Simulation summary

Q: What does EAM (force field) give for WMo in Cmmm (+1.6% biaxial strain in the (100) plane)?
A: The lowest zone-center optical phonon frequency (negative if imaginary) is 145.3 cm-1.

Task: estimate the PET-MAD-S 1.6 (machine-learned potential) result for Al3InN4 in P-43m (at 4.5 GPa).
Answer: lowest zone-center optical phonon frequency (negative if imaginary) 207.1 cm-1

Q: What does PET-OMat-S (machine-learned potential) give for PtPdSi in F-43m?
A: The lowest zone-center optical phonon frequency (negative if imaginary) is 169.7 cm-1.

Q: What does r²SCAN give for cubic FeCo3 in Pm-3m, No. 221?
A: The lowest zone-center optical phonon frequency (negative if imaginary) is 201.0 cm-1.

Q: What does MACE-MPA-0 (machine-learned potential) give for tetragonal Co2Ni3Si10 in I4/mmm, No. 139?
A: The lowest zone-center optical phonon frequency (negative if imaginary) is 88.02 cm-1.

Q: What does DFT-LDA give for a 2D sheet of SnSe (strained +1.2% along both in-plane axes)?
A: The lowest zone-center optical phonon frequency (negative if imaginary) is 39.86 cm-1.

Q: What does MACE-MPA-0 (machine-learned potential) give for trigonal BaSrCaMgGe2O8 in P3m1, No. 156?
A: The lowest zone-center optical phonon frequency (negative if imaginary) is -167.1 cm-1.

Task: estimate the GGA-PBEsol result for Mg3AsH3 in Pm-3m.
Answer: lowest zone-center optical phonon frequency (negative if imaginary) -284.3 cm-1 and ε_∞ (isotropic average) 6.220

Q: What does SevenNet-0 (machine-learned potential) give for hexagonal Ni2CoPd in P-6m2, No. 187?
A: The lowest zone-center optical phonon frequency (negative if imaginary) is 62.21 cm-1.

Q: What does GGA-PBE give for trigonal CdZnSe2 in P3m1, No. 156 (constrained to the CdZnS2 lattice)?
A: The lowest zone-center optical phonon frequency (negative if imaginary) is 19.01 cm-1.

Task: estimate the GGA-PBE result for a sheet of Ga4TeSeS2.
Answer: lowest zone-center optical phonon frequency (negative if imaginary) 54.39 cm-1

Task: estimate the GGA-PBE result for a 2D sheet of ZrSe2 (uniaxial Δa/a_0 = +2.4%, with a the shortest lattice vector).
Answer: lowest zone-center optical phonon frequency (negative if imaginary) 91.03 cm-1

Task: estimate the PET-OMat-S (machine-learned potential) result for trigonal InGaBi2 in P3m1, No. 156.
Answer: lowest zone-center optical phonon frequency (negative if imaginary) 21.84 cm-1

Q: What does GGA-PBEsol give for B2 NiGa (-3% equibiaxial strain in (110), other strain components zero)?
A: The lowest zone-center optical phonon frequency (negative if imaginary) is 227.8 cm-1.

Q: What does PET-OMat-S+D3(BJ) (machine-learned potential) give for trigonal Ga2AlSbAs2 in P3m1, No. 156?
A: The lowest zone-center optical phonon frequency (negative if imaginary) is 46.48 cm-1.

Q: What does PET-MAD-S 1.6 (machine-learned potential) give for monoclinic Hf2Ti3Mo3N8 in Pm, No. 6?
A: The lowest zone-center optical phonon frequency (negative if imaginary) is 82.63 cm-1.

Task: estimate the Stillinger-Weber (force field) result for tetragonal Zn6STe5 in P-4m2, No. 115.
Answer: lowest zone-center optical phonon frequency (negative if imaginary) 40.01 cm-1

Task: estimate the GGA-PBEsol result for cubic InN (biaxial ε_∥ = -1%, (001) plane).
Answer: lowest zone-center optical phonon frequency (negative if imaginary) 457.2 cm-1

Q: What does PET-OMAD-S (machine-learned potential) give for monoclinic TaNbW2Se8 in Pm, No. 6?
A: The lowest zone-center optical phonon frequency (negative if imaginary) is 63.41 cm-1.

Task: estimate the r²SCAN result for orthorhombic VW3 in Cmmm, No. 65 (biaxial ε_∥ = +0.8%, (010) plane).
Answer: lowest zone-center optical phonon frequency (negative if imaginary) 94.70 cm-1

Q: What does GGA-PBEsol give for KAgTa2O6 in R32?
A: The lowest zone-center optical phonon frequency (negative if imaginary) is 49.02 cm-1.

Q: What does PET-OMAD-S+D3(BJ) (machine-learned potential) give for NaPSSe in R3m?
A: The lowest zone-center optical phonon frequency (negative if imaginary) is 80.46 cm-1.

Task: estimate the PBE+D3 result for B2AlP2As in P3m1.
Answer: lowest zone-center optical phonon frequency (negative if imaginary) 105.0 cm-1

Task: estimate the MACE-MPA-0 (machine-learned potential) result for FeCr2Te4 in Fd-3m.
Answer: lowest zone-center optical phonon frequency (negative if imaginary) 61.44 cm-1